Computed values

Formula	Symmetry	Theory	Result
Zr$_{2}$Ti$_{2}$GeSi	P4mm, tetragonal	DFT-PBEsol	elastic modulus C$_{33}$ 294.9 GPa; elastic modulus C$_{44}$ 86.19 GPa; ν (Hill average) 0.286; aggregate compressional wave velocity V$_{P}$ 6.226 km/s; transverse wave speed c$_{T}$ in a polycrystalline solid 3.407 km/s; θ$_{D}$ from the mean sound velocity 436.6 K
Co$_{2}$AlGe$_{2}$	P$\bar{3}$m1, trigonal	DFT-PBEsol	elastic modulus C$_{33}$ 362.9 GPa; elastic modulus C$_{44}$ 61.24 GPa; ν (Hill average) 0.297; aggregate compressional wave velocity V$_{P}$ 5.905 km/s; transverse wave speed c$_{T}$ in a polycrystalline solid 3.170 km/s; θ$_{D}$ from the mean sound velocity 445.9 K
TiNb5In2	I4/mmm	hybrid DFT (HSE06)	elastic modulus C$_{33}$ 185.1 GPa; elastic modulus C$_{44}$ 72.64 GPa; ν (Hill average) 0.310; aggregate compressional wave velocity V$_{P}$ 5.296 km/s; transverse wave speed c$_{T}$ in a polycrystalline solid 2.781 km/s; θ$_{D}$ from the mean sound velocity 350.1 K
Al$_{3}$N$_{2}$P	P3m1, trigonal	hybrid DFT (HSE06)	elastic modulus C$_{33}$ 349.2 GPa; elastic modulus C$_{44}$ 63.27 GPa; ν (Hill average) 0.272; hardness (Vickers, empirical estimate) 11.54 GPa; aggregate compressional wave velocity V$_{P}$ 9.130 km/s; transverse wave speed c$_{T}$ in a polycrystalline solid 5.109 km/s
Ti$_{2}$CuAs$_{4}$	P$\bar{4}$m2, tetragonal	DFT-PBEsol	elastic modulus C$_{33}$ 131.3 GPa; elastic modulus C$_{44}$ 58.17 GPa; ν (Hill average) 0.315; aggregate compressional wave velocity V$_{P}$ 5.221 km/s; transverse wave speed c$_{T}$ in a polycrystalline solid 2.714 km/s; θ$_{D}$ from the mean sound velocity 355.9 K
Ca$_{2}$RhPt$_{3}$	R$\bar{3}$m, rhombohedral	hybrid DFT (HSE06)	elastic modulus C$_{33}$ 253.3 GPa; elastic modulus C$_{44}$ 64.73 GPa; ν (Hill average) 0.287; aggregate compressional wave velocity V$_{P}$ 4.538 km/s; transverse wave speed c$_{T}$ in a polycrystalline solid 2.481 km/s; θ$_{D}$ from the mean sound velocity 312.4 K
Y$_{3}$HfZn$_{4}$	P4/mmm, tetragonal	DFT-PBEsol	elastic modulus C$_{33}$ 108.8 GPa; elastic modulus C$_{44}$ 53.69 GPa; ν (Hill average) 0.299; aggregate compressional wave velocity V$_{P}$ 4.194 km/s; transverse wave speed c$_{T}$ in a polycrystalline solid 2.245 km/s; θ$_{D}$ from the mean sound velocity 272.5 K
Mg2NbZn3	P4/mmm	hybrid DFT (HSE06)	elastic modulus C$_{33}$ 86.90 GPa; elastic modulus C$_{44}$ 56.50 GPa; ν (Hill average) 0.285; aggregate compressional wave velocity V$_{P}$ 4.751 km/s; transverse wave speed c$_{T}$ in a polycrystalline solid 2.606 km/s; θ$_{D}$ from the mean sound velocity 336.4 K
MoV$_{2}$S$_{6}$	R$\bar{3}$, rhombohedral	rVV10	elastic modulus C$_{33}$ 49.73 GPa; elastic modulus C$_{44}$ 14.62 GPa; ν (Hill average) 0.237
NaAlTe$_{2}$	R$\bar{3}$m, rhombohedral	DFT-PBEsol	elastic modulus C$_{33}$ 57.81 GPa; elastic modulus C$_{44}$ 18.73 GPa; ν (Hill average) 0.239; aggregate compressional wave velocity V$_{P}$ 3.807 km/s; transverse wave speed c$_{T}$ in a polycrystalline solid 2.228 km/s; θ$_{D}$ from the mean sound velocity 246.4 K
LiSrAs	P4/nmm, tetragonal	HISS+SOC	elastic modulus C$_{33}$ 58.10 GPa; elastic modulus C$_{44}$ 34.85 GPa; ν (Hill average) 0.205; aggregate compressional wave velocity V$_{P}$ 4.620 km/s; transverse wave speed c$_{T}$ in a polycrystalline solid 2.815 km/s; θ$_{D}$ from the mean sound velocity 324.5 K
Ru$_{2}$CoAl$_{3}$	P4/mmm, tetragonal	optB88-vdW	elastic modulus C$_{33}$ 318.7 GPa; elastic modulus C$_{44}$ 115.7 GPa; ν (Hill average) 0.272; aggregate compressional wave velocity V$_{P}$ 6.761 km/s; transverse wave speed c$_{T}$ in a polycrystalline solid 3.783 km/s; θ$_{D}$ from the mean sound velocity 534.0 K
ZnInAl	P4/nmm	hybrid DFT (HSE06)	elastic modulus C$_{33}$ 98.45 GPa; elastic modulus C$_{44}$ 17.19 GPa; ν (Hill average) 0.351; aggregate compressional wave velocity V$_{P}$ 3.525 km/s; transverse wave speed c$_{T}$ in a polycrystalline solid 1.687 km/s; θ$_{D}$ from the mean sound velocity 208.7 K
Rb$_{2}$ZrCl$_{4}$Br$_{2}$	I4/m, tetragonal	DFT-PBEsol	elastic modulus C$_{33}$ 14.54 GPa; elastic modulus C$_{44}$ 4.62 GPa; ν (Hill average) 0.292; aggregate compressional wave velocity V$_{P}$ 2.163 km/s; transverse wave speed c$_{T}$ in a polycrystalline solid 1.172 km/s; θ$_{D}$ from the mean sound velocity 124.2 K
Be$_{5}$Ti	P6/mmm, hexagonal	DFT-PBEsol	elastic modulus C$_{33}$ 302.1 GPa; elastic modulus C$_{44}$ 169.0 GPa; ν (Hill average) 0.110; aggregate compressional wave velocity V$_{P}$ 10.62 km/s; transverse wave speed c$_{T}$ in a polycrystalline solid 7.028 km/s; θ$_{D}$ from the mean sound velocity 1090 K
Ta$_{3}$Nb$_{2}$	R$\bar{3}$m, rhombohedral	DFT-PBEsol	elastic modulus C$_{33}$ 287.2 GPa; elastic modulus C$_{44}$ 62.95 GPa; ν (Hill average) 0.359; aggregate compressional wave velocity V$_{P}$ 4.509 km/s; transverse wave speed c$_{T}$ in a polycrystalline solid 2.113 km/s; θ$_{D}$ from the mean sound velocity 272.4 K